DFT results

crystal	symmetry	system	functional	result
Ti2ZrO6	P1, #1	-	hybrid DFT (HSE06)	volume 11 Å³ per atom
Rb6BaCa4Zr3O14	C2	-	DFT (r2SCAN)	density 4.79 g/cm³; energy above competing phases 50 meV/atom; cohesive energy 5.34 eV/atom
Ag5Ba	P6/mmm, #191	-	DFT (r2SCAN)	net moment 0.0 μB per atom
BSe	C2/m, #12	-	HSE06+D3	volume 16 Å³ per atom
BiMgCs	Pnma, #62	-	r2SCAN+rVV10	net moment 0.0 μB per atom
Rh4NbSb	I4/mmm, #139	-	DFT (r2SCAN)	volume 18 Å³ per atom
LaRuOsSi2	Cmme	-	DFT (r2SCAN)	mean energy of a set of vacancies 2.98 eV
Zn5SCl4	I4_1/a, #88	-	DFT (r2SCAN)	net moment 0.0 μB per atom
Zn15Sr8SiP16	P3m1, #156	(10-11) surface	DFT (r2SCAN)	surface energy 0.4 J/m²
Ca3Ga2As2S2	R-3m	-	DFT (r2SCAN)	computed band gap 0.6 eV
MgLi2B4C4	P2/c, #13	-	G0W0 from r2SCAN	computed band gap by G0W0 2.01 eV
Mo31Rh5Al4	P4/nmm	-	DFT (r2SCAN)	density 9.83 g/cm³; energy above competing phases 41 meV/atom; cohesive energy 5.60 eV/atom; states at Fermi level 0.56 per eV per atom